Simulation summary

## CrV3O9 in C2/c, No. 15
r²SCAN+U and HSE06 results
maximum polar LO phonon wavenumber: 1057 cm⁻¹

## Ca3Mn2Si4O14 in C2/c, at 300 K
r²SCAN+U results
lattice thermal conductivity along the a axis within a single 100 nm grain: 1.9 W/(m·K)
κL ∥ b (within one 100 nm grain): 2.0 W/(m·K)
lattice contribution to the thermal conductivity along c within one grain of size 100 nm: 1.6 W/(m·K)

## Gd2HfO5 in Pnma, at 300 K
DFT (r2SCAN) results
median phonon MFP for thermal transport: 69 nm
thermal-conductivity-weighted median phonon group velocity: 2.6 km/s
median heat-carrier lifetime: 26 ps

## CdZn2O3 in Cc, No. 9, positive charge carriers (holes)
r²SCAN + SOC results
remark: The undoped crystal's own electrons and holes change the coefficient by 10 μV/K or more up to 10¹⁸ per cm³ at 600 K and up to 10¹⁹ at 900 K, and the second set's often at heavier doping and lower temperature too. Those values, of which some even have their sign reversed, hang on the gap, and on giving electrons and holes the same relaxation time. r2SCAN usually makes a gap too narrow. HSE06 gives these bands a gap of 1.72 eV
Seebeck coefficient at 300 K and a carrier concentration of 1e+18 cm⁻³: 656 μV K⁻¹
Seebeck coefficient at 300 K and a carrier concentration of 1e+19 cm⁻³: 459 μV K⁻¹
Seebeck coefficient at 300 K and a carrier concentration of 1e+20 cm⁻³: 272 μV K⁻¹
Seebeck coefficient at 300 K and a carrier concentration of 1e+21 cm⁻³: 111 μV K⁻¹

## Nb5Sb4 in I4/m, No. 87
PBEsol + SOC results
relative increase in electrical resistivity with temperature at 300 K: 0.37 % per K
electrical resistivity at 77 K: 7.0 μΩ·cm
lowest 8 nm nanowire resistivity among the three axes at 300 K: 57 μΩ·cm
current-weighted carrier mean free path ℓ (300 K): 5.7 nm
Drude relaxation time at 300 K: 14 fs
electronic thermal conductivity from the Wiedemann–Franz law at 300 K: 15 W/(m·K)

## TiTaO4 in I41md
r²SCAN+U results
root-mean-square displacement of Ti along one axis at 298 K: 0.065 angstrom
root-mean-square displacement of Ta along one axis at 298 K: 0.063 angstrom
root-mean-square displacement of O along one axis at 298 K: 0.074 angstrom

## LaIn(AsO4)2 in I-4, No. 82
DFT (r2SCAN) results
wavenumber of the most intense Raman band: 813 cm⁻¹
integrated intensity of the strongest Raman line as a percentage of the total: 28
scattering efficiency per unit path length and solid angle of the strongest Raman peak: 160 ×10⁻⁹ per cm per sr
Raman efficiency (total): 580 ×10⁻⁹ per cm per sr
average electronic permittivity εel: 4.02

## BaGaAlO4 in C2
DFT (r2SCAN) results
powder d_eff: 0.81 pm/V
largest nonlinear optical coefficient d with fundamental and second harmonic polarised in the same direction: 1.31 pm/V
Miller's delta: 0.097 pm/V